Computed values

compound	space group	case	theory	result
hexagonal Co	P6₃/mmc	randomly located carbon interstitial defects (C_i), 12.0 per 100 lattice sites, begun with parallel moments	PBEsol	shortest C–C distance 2.54 Å; d_min(C–Co) 1.79 Å; shortest Co–Co distance 2.34 Å
cubic HfN	Fm3̄m	randomly distributed C_N substitutional defects, 2.9 per 100 lattice sites, or 6% of the N sites	PBEsol	shortest C–C distance 3.19 Å; d_min(C–N) 3.17 Å; d_min(C–Hf) 2.23 Å; shortest N–N distance 3.14 Å; d_min(N–Hf) 2.23 Å; shortest Hf–Hf distance 3.15 Å